Calculated properties

Compound & System & Method & Remark & Result \\
\hline
the aqueous cleavage of the Ge-Si bond of GeH-Si at a corner of a ten-atom cage cut from silicon and capped with H, as on a (111) face, with Si elsewhere (a cluster model of SiGe) by water & 3 further explicit waters, in pure water, direct path with no adduct & LC-ωPBE-D3(BJ)/SMD//B3LYP-D4 & this method missed its lab check & Gibbs free energy of association of the separated reactants into the reactant complex at 25 °C 18.7 kJ mol⁻¹; TS1 Gibbs energy minus the sum of the isolated reactant Gibbs energies (Ge-O formation, Ge-Si scission, T = 25 °C) 212.9 kJ mol⁻¹; Gibbs free energy change from the separated reactants to the bond-cleaved intermediate bearing a new group on the central atom at 25 °C 192.1 kJ mol⁻¹; Gibbs free energy change from the separated reactants to the product complex at 25 °C 56.4 kJ mol⁻¹ \\
oxidative attack of Br₂ on the Si–Si bond of Si(SiH₃)₂(OH)–SiH₃ (a cluster representing silicon) in water & oxidation by a one-step mechanism, 1 mol dm⁻³ etchant, 3 explicit water molecules added & LC-ωPBE-D3(BJ)/SMD//B3LYP-D4 & this method missed its lab check; a structure keeps a stray imaginary mode & Gibbs free energy of association of the separated reactants into the reactant complex at 25 °C 20.3 kJ mol⁻¹ \\
Ge–Ge bond scission by OH⁻ in water for the germanium model cluster Ge(GeH₃)(OH)₂–GeH₃ & 3 extra explicit H2O, [etchant] = 1 M, associative pathway & r2SCAN-D4/SMD//B3LYP-D4 & this method missed its lab check & Gibbs free energy of association of the separated reactants into the reactant complex at 25 °C 4.1 kJ mol⁻¹; relative Gibbs energy of TS1 (Ge-O bond forming and H transfer, 25 °C, separated reactants taken as zero) 32.9 kJ mol⁻¹; Gibbs free energy at 25 °C of adduct intermediate Int1 referenced to the infinitely separated reactants 24.6 kJ mol⁻¹; G(TS2) − G(separated reactants) for the Ge–Ge bond-breaking step at 25 °C 55.6 kJ mol⁻¹; ΔG(IM2) relative to isolated reactants (bond cleaved, new group on central atom, T = 25 °C) 43.1 kJ mol⁻¹; Gibbs free energy of TS3 (H transfer) relative to the separated reactants at 25 °C 56.6 kJ mol⁻¹ \\
rupture of the Si–N linkage of SiF₃–N(SiH₃)₂ (a molecular model of silicon nitride) by HF and H₃O⁺ acting together in water & with 3 extra water molecules treated explicitly, 1 mol L⁻¹ preassembled etchant, via an associative pathway & ωB97M-V/C-PCM//B3LYP-D4 & this method missed its lab check & Gibbs free energy of association of the separated reactants into the reactant complex at 25 °C 41.3 kJ mol⁻¹; relative Gibbs energy of TS1 (Si-F bond forming and H transfer, 25 °C, separated reactants taken as zero) 63.2 kJ mol⁻¹; Gibbs free energy at 25 °C of adduct intermediate Int1 referenced to the infinitely separated reactants 63.0 kJ mol⁻¹; G_rel of the 2nd TS (H transfer, 25 °C, reference: reactants at infinite separation) 58.3 kJ mol⁻¹; ΔG(separated reactants → adduct Int2) at 25 °C 4.5 kJ mol⁻¹; free energy at 25 °C of the third activated complex (cleavage of the Si-N bond) with the separated reactants taken as zero 10.8 kJ mol⁻¹ \\
Si–H bond scission by HF₂⁻(aq) in the SiGe model cluster SiH₂(GeH₃)–H & 3 extra explicit H2O, [etchant] = 1 M, associative pathway & DLPNO-CCSD(T)/CBS//B3LYP-D4 plus ωB97M-V/SMD solvation & this method missed its lab check & Gibbs free energy of association of the separated reactants into the reactant complex at 25 °C 31.7 kJ mol⁻¹; ΔG_TS1 relative to the sum of the isolated reactants (Si–F bond making, T = 25 °C) 66.0 kJ mol⁻¹; ΔGIM relative to the sum of the isolated reactants (adduct intermediate, T = 25 °C) 56.8 kJ mol⁻¹; Gibbs free energy ΔG at 25 °C of the second transition state, in which the Si–H bond breaks and hydrogen is transferred, referenced to infinitely separated reactants 81.1 kJ mol⁻¹; Gibbs free energy change from the separated reactants to the product complex at 25 °C -49.8 kJ mol⁻¹ \\
Si–O cleavage reaction Si(CH₃)(OH)₂–OSiH₃ + HF + H₃PO₄ in water (cluster model of low-k OSG) & with 3 extra water molecules treated explicitly, 1 mol L⁻¹ preassembled etchant, via an associative pathway & LC-ωPBE-D3(BJ)/SMD//B3LYP-D4 & this method missed its lab check & Gibbs free energy of association of the separated reactants into the reactant complex at 25 °C 26.8 kJ mol⁻¹; relative Gibbs energy of TS1 (Si-F bond forming and H transfer, 25 °C, separated reactants taken as zero) 69.1 kJ mol⁻¹; Gibbs free energy at 25 °C of adduct intermediate Int1 referenced to the infinitely separated reactants 51.8 kJ mol⁻¹; ΔG(separated reactants → adduct Int2) at 25 °C 58.4 kJ mol⁻¹; Gibbs free energy change from the separated reactants to the product complex at 25 °C 20.9 kJ mol⁻¹ \\
Si–Ge bond cleavage in Si(GeH₃)₂F-GeH₃ (a cluster model of SiGe) by HF₂⁻ in aqueous solution & 3 extra explicit H2O, [etchant] = 1 M, associative pathway & ωB97M-V/SMD//B3LYP-D4 & this method missed its lab check & Gibbs free energy of association of the separated reactants into the reactant complex at 25 °C 19.6 kJ mol⁻¹; Gibbs free energy at 25 °C of adduct intermediate Int1 referenced to the infinitely separated reactants 18.3 kJ mol⁻¹; ΔG(IM2) relative to isolated reactants (bond cleaved, new group on central atom, T = 25 °C) 49.2 kJ mol⁻¹; Gibbs free energy change from the separated reactants to the product complex at 25 °C -86.1 kJ mol⁻¹ \\
aqueous Si–O hydrolysis (cluster: Si(OSiH₃)₂(OCH₃)-OSiH₃, model for: SiO₂, reagent: H2O, assisting species: H₃PO₄) & 3 extra explicit H2O, [etchant] = 1 M, associative pathway & ωB97M-V/C-PCM//B3LYP-D4 & this method missed its lab check & Gibbs free energy of association of the separated reactants into the reactant complex at 25 °C 21.6 kJ mol⁻¹; ΔG_TS1 relative to the sum of the isolated reactants (Si–O bond making, T = 25 °C) 77.6 kJ mol⁻¹; Gibbs free energy at 25 °C of adduct intermediate Int1 referenced to the infinitely separated reactants 78.6 kJ mol⁻¹; G_rel of the 2nd TS (H transfer, 25 °C, reference: reactants at infinite separation) 106.3 kJ mol⁻¹; ΔG(separated reactants → adduct Int2) at 25 °C 105.4 kJ mol⁻¹; Gibbs free energy of TS3 (H transfer) relative to the separated reactants at 25 °C 114.2 kJ mol⁻¹ \\
aq. HOCl oxidation of Ge(SiH₃)(OH)₂-SiH₃ (Ge-Si bond, SiGe cluster model) & reactants plus 3 explicit H2O, etchant conc. 1 M, multistep oxidative route & r2SCAN-D4/SMD//B3LYP-D4 & this method missed its lab check & Gibbs free energy of association of the separated reactants into the reactant complex at 25 °C 9.5 kJ mol⁻¹; Gibbs energy change at 25 °C on going from the separated reactants to transition state 1 (Si-O formation accompanied by 2 H transfers) 50.6 kJ mol⁻¹; Gibbs energy at 25 °C of intermediate 1 (bond not yet cleaved) with respect to the infinitely separated reactants 30.6 kJ mol⁻¹; Gibbs energy of the second intermediate relative to the separated reactants (with the bond whole, 25 °C) 28.2 kJ/mol; Gibbs energy of the third transition state relative to the separated reactants (Ge-O forms, Ge-Si breaks and O-Cl breaks, 25 °C) 42.8 kJ/mol; Gibbs free energy change from the separated reactants to the product complex at 25 °C -382.5 kJ mol⁻¹ \\
oxidation of the Si–Ge bond in Si(GeH₃)(OH)₂-GeH₃ (a cluster model of SiGe) by aqueous H₂O₂ in the presence of HF & 3 extra waters included explicitly, relative to the preassociated etchant at 1 M, multistep oxidation path & PBE0-D3(BJ)/SMD//B3LYP-D4 & this method missed its lab check & Gibbs free energy of association of the separated reactants into the reactant complex at 25 °C 5.9 kJ mol⁻¹; Gibbs energy change at 25 °C on going from the separated reactants to transition state 1 (Si-O formation accompanied by 3 H transfers) 77.9 kJ mol⁻¹; ΔGIM relative to the sum of the isolated reactants (adduct intermediate, T = 25 °C) 56.0 kJ mol⁻¹; Gibbs free energy of TS2 (Ge–O bond formation, Si–Ge and O–O bond cleavage, H transfer) relative to the separated reactants at 25 °C 74.8 kJ mol⁻¹; Gibbs free energy change from the separated reactants to the product complex at 25 °C -447.2 kJ mol⁻¹ \\
aqueous reaction of H₃PO₄ with Si(OH)₃-OB(OH)₂ (a model cluster for borosilicate glass) that breaks the Si–O bond & 3 extra explicit H2O, [etchant] = 1 M, associative pathway & r2SCAN-D4/SMD//B3LYP-D4 & this method missed its lab check & Gibbs free energy of association of the separated reactants into the reactant complex at 25 °C -2.6 kJ mol⁻¹; ΔG_TS1 relative to the sum of the isolated reactants (Si–O bond making, T = 25 °C) 38.7 kJ mol⁻¹; ΔGIM relative to the sum of the isolated reactants (adduct intermediate, T = 25 °C) 31.5 kJ mol⁻¹; relative Gibbs energy of TS2 (Si-O cleavage and H transfer, 25 °C, separated reactants = 0) 51.1 kJ mol⁻¹; Gibbs free energy change from the separated reactants to the product complex at 25 °C 9.3 kJ mol⁻¹ \\
Si-C bond breaking by acid hydrolysis (H₃O⁺, aqueous) in the Si(NH₂)₃-CH₂SiH₃ cluster model of SiCN & 3 extra explicit H2O, [etchant] = 1 M, associative pathway & ωB97M-V/C-PCM//B3LYP-D4 & this method missed its lab check & Gibbs free energy of association of the separated reactants into the reactant complex at 25 °C -31.8 kJ mol⁻¹; Gibbs energy change at 25 °C on going from the separated reactants to transition state 1 (Si-O formation accompanied by 2 H transfers) 25.2 kJ mol⁻¹; Gibbs free energy at 25 °C of adduct intermediate Int1 referenced to the infinitely separated reactants -87.1 kJ mol⁻¹; free energy of the second transition state (Si-O bond formation with 2 hydrogen transfers) with respect to the isolated reactants at 25 °C -4.8 kJ mol⁻¹; ΔG(separated reactants → adduct Int2) at 25 °C -92.2 kJ mol⁻¹; Gibbs energy of the third transition state relative to the separated reactants (Si-C breaks and H transfer, 25 °C) 56.9 kJ/mol \\
the aqueous cleavage of the Si-O bond of SiF2-O in the ring SiF2O(SiH2O)4 (a cluster model of SiO2) by OH⁻ & 3 further explicit waters, etchant at 1 mol/L, associative path & ωB97M-V/SMD//B3LYP-D4 & this method missed its lab check & Gibbs free energy of association of the separated reactants into the reactant complex at 25 °C 34.1 kJ mol⁻¹; ΔGIM relative to the sum of the isolated reactants (adduct intermediate, T = 25 °C) -65.5 kJ mol⁻¹; free energy of the second transition state (Si–O bond breaking) relative to the isolated reactants at 25 °C 0.9 kJ mol⁻¹; Gibbs free energy change from the separated reactants to the product complex at 25 °C -51.1 kJ mol⁻¹ \\
the aqueous cleavage of the Si-O bond of Si(C3H7)(OH)2-OSiH3 (a cluster model of a low-k film or a silane's monolayer) by OH⁻ & 3 further explicit waters, etchant at 1 mol/L, associative path & r2SCAN-D4/SMD//B3LYP-D4 & this method missed its lab check & Gibbs free energy of association of the separated reactants into the reactant complex at 25 °C -14.4 kJ mol⁻¹; ΔG_TS1 relative to the sum of the isolated reactants (Si–O bond making, T = 25 °C) 46.5 kJ mol⁻¹; ΔGIM relative to the sum of the isolated reactants (adduct intermediate, T = 25 °C) 31.8 kJ mol⁻¹; free energy of the second transition state (Si–O bond breaking) relative to the isolated reactants at 25 °C 39.1 kJ mol⁻¹; Gibbs free energy change from the separated reactants to the product complex at 25 °C -17.9 kJ mol⁻¹ \\
aqueous-phase Si–O bond scission in the SiO₂ model cluster Si(OSiH₃)(OH)₂-OSiH₃ by H2O with the assistance of H₂PO₄⁻ & 3 extra explicit H2O, [etchant] = 1 M, associative pathway & LC-ωPBE-D3(BJ)/SMD//B3LYP-D4 & this method missed its lab check & Gibbs free energy of association of the separated reactants into the reactant complex at 25 °C 10.0 kJ mol⁻¹; ΔG_TS1 relative to the sum of the isolated reactants (Si–O bond making, T = 25 °C) 60.2 kJ mol⁻¹; Gibbs free energy at 25 °C of adduct intermediate Int1 referenced to the infinitely separated reactants 45.6 kJ mol⁻¹; ΔG(separated reactants → adduct Int2) at 25 °C 52.7 kJ mol⁻¹; Gibbs free energy change from the isolated reactants to the third transition state (coupled Si-O cleavage and H transfer) at 25 °C 56.2 kJ mol⁻¹; Gibbs free energy change from the separated reactants to the product complex at 25 °C 24.4 kJ mol⁻¹ \\
HF₂⁻-mediated Si–N bond breaking in the Si(NHSiH₃)₂F-NHSiH₃ cluster model of silicon nitride in water & 3 extra explicit H2O, [etchant] = 1 M, associative pathway & DLPNO-CCSD(T)/CBS//B3LYP-D4 plus ωB97M-V/SMD solvation & this method missed its lab check & Gibbs free energy of association of the separated reactants into the reactant complex at 25 °C 25.1 kJ mol⁻¹; ΔG_TS1 relative to the sum of the isolated reactants (Si–F bond making, T = 25 °C) 44.0 kJ mol⁻¹; Gibbs free energy at 25 °C of adduct intermediate Int1 referenced to the infinitely separated reactants 15.4 kJ mol⁻¹; ΔG(TS2, 2 H transfers) vs. separated reactants at 25 °C 38.7 kJ mol⁻¹; ΔG(separated reactants → adduct Int2) at 25 °C 0.4 kJ mol⁻¹; free energy at 25 °C of the third activated complex (cleavage of the Si-N bond) with the separated reactants taken as zero 11.2 kJ mol⁻¹ \\
Ge–Ge bond rupture on H₂O attack in aqueous medium (germanium represented by the cluster GeF₃–GeH₃) & extra explicit H2O: 3, medium: pure water, mechanism: associative & r2SCAN-D4/SMD//B3LYP-D4 & this method missed its lab check & Gibbs free energy of association of the separated reactants into the reactant complex at 25 °C 23.9 kJ mol⁻¹; Gibbs free energy at 25 °C of adduct intermediate Int1 referenced to the infinitely separated reactants 3.9 kJ mol⁻¹; ΔG(separated reactants → adduct Int2) at 25 °C 22.2 kJ mol⁻¹; Gibbs energy of the third transition state relative to the separated reactants (Ge-Ge breaks and 2 H transfers, 25 °C) 165.2 kJ/mol; Gibbs free energy change from the separated reactants to the product complex at 25 °C 6.8 kJ mol⁻¹ \\
aqueous cleavage of the Si-O bond of Si(OH)2-O in the ring Si(OH)2O(Si(OH)2O)2 (a cluster model of strained SiO2) by HF with H3O⁺ & with 3 extra water molecules treated explicitly, 1 mol L⁻¹ preassembled etchant, via an associative pathway & ωB97M-V/C-PCM//B3LYP-D4 & this method missed its lab check & Gibbs free energy of association of the separated reactants into the reactant complex at 25 °C 13.8 kJ mol⁻¹; relative Gibbs energy of TS1 (Si-F bond forming and H transfer, 25 °C, separated reactants taken as zero) 50.8 kJ mol⁻¹; Gibbs free energy at 25 °C of adduct intermediate Int1 referenced to the infinitely separated reactants 33.4 kJ mol⁻¹; ΔG(separated reactants → adduct Int2) at 25 °C 35.7 kJ mol⁻¹; free energy at 25 °C of the third activated complex (cleavage of the Si-O bond) with the separated reactants taken as zero 34.3 kJ mol⁻¹; Gibbs free energy change from the separated reactants to the product complex at 25 °C -2.9 kJ mol⁻¹ \\
aqueous GeH(GeH₃)₂–H + F⁻ reaction (Ge–H scission, cluster model of germanium) & 1 further explicit water, etchant at 1 mol/L, direct path with no adduct & PBE0-D3(BJ)/SMD//B3LYP-D4 & this method missed its lab check; with so few waters the separated reactants lie too high, so the etchant seems too reactive & Gibbs free energy of association of the separated reactants into the reactant complex at 25 °C 25.7 kJ mol⁻¹; free energy change at 25 °C from the separate reactants to the transition state for Ge-F bond making, Ge-H bond breaking and H transfer 148.8 kJ mol⁻¹; Gibbs free energy change from the separated reactants to the product complex at 25 °C 42.9 kJ mol⁻¹ \\
the aqueous cleavage of the Si-N bond of Si(NH2)2F-NHSiH3 (a cluster model of silicon nitride) by water (helped by HF) & 3 further explicit waters, etchant at 1 mol/L, associative path & ωB97M-V/SMD//B3LYP-D4 & this method missed its lab check & Gibbs free energy of association of the separated reactants into the reactant complex at 25 °C 16.7 kJ mol⁻¹; ΔG_TS1 relative to the sum of the isolated reactants (Si–O bond making, T = 25 °C) 28.9 kJ mol⁻¹; Gibbs free energy at 25 °C of adduct intermediate Int1 referenced to the infinitely separated reactants -2.1 kJ mol⁻¹; ΔG(TS2, 3 H transfers) vs. separated reactants at 25 °C 24.7 kJ mol⁻¹; ΔG(separated reactants → adduct Int2) at 25 °C -19.3 kJ mol⁻¹; TS3 Gibbs energy vs. free reactants (2 H transfers, 25 °C) -6.5 kJ mol⁻¹ \\
aqueous cleavage of the Si-O bond of Si(OSiH3)F2-OSiH3 (a cluster model of SiO2) by water (helped by NH4⁺) & 3 extra explicit H2O, [etchant] = 1 M, associative pathway & r2SCAN-D4/SMD//B3LYP-D4 & this method missed its lab check & Gibbs free energy of association of the separated reactants into the reactant complex at 25 °C 32.6 kJ mol⁻¹; ΔG_TS1 relative to the sum of the isolated reactants (Si–O bond making, T = 25 °C) 45.4 kJ mol⁻¹; Gibbs free energy at 25 °C of adduct intermediate Int1 referenced to the infinitely separated reactants 37.0 kJ mol⁻¹; G_rel of the 2nd TS (H transfer, 25 °C, reference: reactants at infinite separation) 34.9 kJ mol⁻¹; ΔG(separated reactants → adduct Int2) at 25 °C 30.7 kJ mol⁻¹; Int3 adduct free energy vs. free reactants (25 °C) 44.1 kJ mol⁻¹ \\
the aqueous oxidation of the Si-H bond of Si(OH)3-H by H2O2 & 3 further explicit waters, etchant at 1 mol/L, multistep oxidation & PBE0-D3(BJ)/SMD//B3LYP-D4 & this method missed its lab check & Gibbs free energy of association of the separated reactants into the reactant complex at 25 °C 12.4 kJ mol⁻¹; relative Gibbs energy of TS1 (Si-O bond forming and H transfer, 25 °C, separated reactants taken as zero) 72.0 kJ mol⁻¹; ΔGIM relative to the sum of the isolated reactants (adduct intermediate, T = 25 °C) 69.7 kJ mol⁻¹; free energy of the second transition state (H–O bond forming, Si–H and O–O bonds breaking, hydrogen transfer) with respect to the isolated reactants at 25 °C 104.2 kJ mol⁻¹; Gibbs free energy change from the separated reactants to the product complex at 25 °C -434.7 kJ mol⁻¹ \\
the aqueous cleavage of the Si-O bond of Si(OSiH3)3-OH (a cluster model of SiO2) by HCl & 3 further explicit waters, etchant at 1 mol/L, its parts already together, direct path with no adduct & PBE0-D3(BJ)/SMD//B3LYP-D4 & this method missed its lab check & Gibbs free energy of association of the separated reactants into the reactant complex at 25 °C 18.9 kJ mol⁻¹; ΔG‡ relative to separated reactants (Si–Cl forming, Si–O breaking, 2 H transfers, 25 °C) 88.1 kJ mol⁻¹; Gibbs free energy change from the separated reactants to the product complex at 25 °C 60.6 kJ mol⁻¹ \\
Ge-Ge cleavage by OH⁻(aq) in SiGe modeled as the GeH(SiH₃)₂-GeH₃ cluster & direct mechanism with no adduct intermediate, 3 additional explicit waters, etchant concentration 1 mol/L & LC-ωPBE-D3(BJ)/SMD//B3LYP-D4 & this method missed its lab check & Gibbs free energy of association of the separated reactants into the reactant complex at 25 °C 34.6 kJ mol⁻¹; free-energy barrier from the infinitely separated reactants to the first TS at 25 °C (Ge–O bond formation, Ge–Ge bond rupture and H transfer) 105.7 kJ mol⁻¹; Gibbs free energy change from the separated reactants to the bond-cleaved intermediate bearing a new group on the central atom at 25 °C 105.9 kJ mol⁻¹; G_rel of the 2nd TS (H transfer, 25 °C, reference: reactants at infinite separation) 127.3 kJ mol⁻¹; Gibbs free energy change from the separated reactants to the product complex at 25 °C 51.7 kJ mol⁻¹ \\
silicon nitride Si-N scission by OH⁻ with N(CH₃)₄⁺ (aqueous, cluster model Si(NH₂)₂(OH)-NHSiH₃) & with 3 extra water molecules treated explicitly, 1 mol L⁻¹ preassembled etchant, via an associative pathway & ωB97M-V/SMD//B3LYP-D4 & this method missed its lab check & Gibbs free energy of association of the separated reactants into the reactant complex at 25 °C -4.3 kJ mol⁻¹; ΔG_TS1 relative to the sum of the isolated reactants (Si–O bond making, T = 25 °C) 53.4 kJ mol⁻¹; Gibbs free energy at 25 °C of adduct intermediate Int1 referenced to the infinitely separated reactants 23.6 kJ mol⁻¹; G_rel of the 2nd TS (H transfer, 25 °C, reference: reactants at infinite separation) 54.3 kJ mol⁻¹; ΔG(separated reactants → adduct Int2) at 25 °C 44.6 kJ mol⁻¹; free energy at 25 °C of the third activated complex (cleavage of the Si-N bond) with the separated reactants taken as zero 44.7 kJ mol⁻¹ \\
aqueous reaction of water with the SiGe model cluster SiH(GeH₃)(SiH₃)-GeH₃ that breaks the Si–Ge bond & extra explicit H2O: 3, medium: pure water, mechanism: associative & PBE0-D3(BJ)/SMD//B3LYP-D4 & this method missed its lab check & Gibbs free energy of association of the separated reactants into the reactant complex at 25 °C 19.9 kJ mol⁻¹; Gibbs free energy at 25 °C of adduct intermediate Int1 referenced to the infinitely separated reactants 111.6 kJ mol⁻¹; ΔG(IM2) relative to isolated reactants (bond cleaved, new group on central atom, T = 25 °C) 109.2 kJ mol⁻¹; TS3 Gibbs energy vs. free reactants (2 H transfers, 25 °C) 106.4 kJ mol⁻¹; Gibbs free energy change from the separated reactants to the product complex at 25 °C -3.4 kJ mol⁻¹ \\
aqueous cleavage of the Si-P bond of SiH2(OH)-PH2 (a cluster model of phosphorus-doped silicon) by OH⁻ & 3 extra explicit H2O, [etchant] = 1 M, associative pathway & DLPNO-CCSD(T)/CBS//B3LYP-D4 plus ωB97M-V/SMD solvation & this method missed its lab check & Gibbs free energy of association of the separated reactants into the reactant complex at 25 °C -15.9 kJ mol⁻¹; ΔG_TS1 relative to the sum of the isolated reactants (Si–O bond making, T = 25 °C) 49.2 kJ mol⁻¹; Gibbs free energy at 25 °C of adduct intermediate Int1 referenced to the infinitely separated reactants -0.3 kJ mol⁻¹; free energy of the second transition state (Si–P bond breaking) relative to the isolated reactants at 25 °C 3.4 kJ mol⁻¹; ΔG(IM2) relative to isolated reactants (bond cleaved, new group on central atom, T = 25 °C) -27.4 kJ mol⁻¹; Gibbs free energy of TS3 (H transfer) relative to the separated reactants at 25 °C -16.3 kJ mol⁻¹ \\
the aqueous cleavage of the Si-O bond of Si(OH)3-OSi(OH)3 (a cluster model of SiO2) by H3PO4 with H3O⁺ & 3 further explicit waters, etchant at 1 mol/L, its parts already together, associative path & r2SCAN-D4/SMD//B3LYP-D4 & this method missed its lab check & Gibbs free energy of association of the separated reactants into the reactant complex at 25 °C 5.3 kJ mol⁻¹; relative Gibbs energy of TS1 (Si-O bond forming and H transfer, 25 °C, separated reactants taken as zero) 49.1 kJ mol⁻¹; ΔGIM relative to the sum of the isolated reactants (adduct intermediate, T = 25 °C) 25.3 kJ mol⁻¹; ΔG(separated reactants → TS2) for Si–O bond cleavage with 2 transfers of H at 25 °C 50.8 kJ mol⁻¹; Gibbs free energy change from the separated reactants to the product complex at 25 °C 17.8 kJ mol⁻¹ \\
Si–Ge bond cleavage in SiH(GeH₃)₂-GeH₃ (a cluster model of SiGe) by HF₂⁻ in aqueous solution & 3 extra explicit H2O, [etchant] = 1 M, associative pathway & r2SCAN-D4/SMD//B3LYP-D4 & this method missed its lab check & Gibbs free energy of association of the separated reactants into the reactant complex at 25 °C 28.0 kJ mol⁻¹; Gibbs energy change at 25 °C on going from the separated reactants to transition state 1 (Si-F formation accompanied by 2 H transfers) 67.1 kJ mol⁻¹; Gibbs free energy at 25 °C of adduct intermediate Int1 referenced to the infinitely separated reactants 56.6 kJ mol⁻¹; ΔG(IM2) relative to isolated reactants (bond cleaved, new group on central atom, T = 25 °C) 86.4 kJ mol⁻¹; Gibbs free energy change from the separate reactants to transition state 3 (forming the Si–F bond and transferring H) at 25 °C 90.2 kJ mol⁻¹; ΔG(INT3) vs. separated reactants (bond broken, new group on the center, 25 °C) 85.5 kJ mol⁻¹ \\
wet-etch step in which HF(aq) and H₃O⁺(aq) together cleave the B-O bond of B(OH)F-OSi(OH)₃ (model cluster for borosilicate glass) & with 3 extra water molecules treated explicitly, 1 mol L⁻¹ preassembled etchant, via an associative pathway & ωB97M-V/C-PCM//B3LYP-D4 & this method missed its lab check & Gibbs free energy of association of the separated reactants into the reactant complex at 25 °C 25.5 kJ mol⁻¹; relative Gibbs energy of TS1 (B-F bond forming and H transfer, 25 °C, separated reactants taken as zero) 32.5 kJ mol⁻¹; Gibbs free energy at 25 °C of adduct intermediate Int1 referenced to the infinitely separated reactants 20.3 kJ mol⁻¹; G_rel of the 2nd TS (H transfer, 25 °C, reference: reactants at infinite separation) 28.0 kJ mol⁻¹; ΔG(separated reactants → adduct Int2) at 25 °C 13.3 kJ mol⁻¹; Gibbs free energy change from the separated reactants to the product complex at 25 °C 8.5 kJ mol⁻¹ \\
Ge–H bond oxidation in Ge(GeH₃)F₂-H (Ge cluster model) by aqueous HO₂⁻ & reactants plus 3 explicit H2O, etchant conc. 1 M, multistep oxidative route & PBE0-D3(BJ)/SMD//B3LYP-D4 & this method missed its lab check & Gibbs free energy of association of the separated reactants into the reactant complex at 25 °C 25.7 kJ mol⁻¹; ΔGIM relative to the sum of the isolated reactants (adduct intermediate, T = 25 °C) -22.9 kJ mol⁻¹; free energy of the second transition state (H–O bond forming, Ge–H and O–O bonds breaking, hydrogen transfer) with respect to the isolated reactants at 25 °C 70.2 kJ mol⁻¹; Gibbs free energy change from the separated reactants to the product complex at 25 °C -419.0 kJ mol⁻¹ \\
HF₂⁻-induced Ga–O cleavage of the anionic gallium silicate cluster model [Ga(OH)₃-OSi(OH)₃]⁻ in water & extra explicit waters: 3, etchant: 1 M, path: new group binds to the metal first & r2SCAN-D4/SMD//B3LYP-D4 & this method missed its lab check; continuum solvation is poor at so high a charge; includes the metal's uptake of water; the metal may hold too few waters; forms with a further bridge, which can be much lower, were left out & Gibbs free energy of association of the separated reactants into the reactant complex at 25 °C -14.4 kJ mol⁻¹; relative Gibbs energy of TS1 (Ga-F bond forming and H transfer, 25 °C, separated reactants taken as zero) 5.1 kJ mol⁻¹; Gibbs free energy at 25 °C of intermediate Int1 (after the metal binds a new ligand other than water, before bond cleavage) referenced to the infinitely separated reactants -20.0 kJ mol⁻¹; Gibbs free energy change ΔG on going from the separated reactants to the second TS (Ga–F bond formation) at 25 °C -6.2 kJ mol⁻¹; second-intermediate free energy referenced to the free reactants (bond not yet broken, entering group other than water bonded to the metal, 25 °C) -17.6 kJ mol⁻¹; free energy at 25 °C of the third activated complex (cleavage of the Ga-O bond) with the separated reactants taken as zero 22.5 kJ mol⁻¹ \\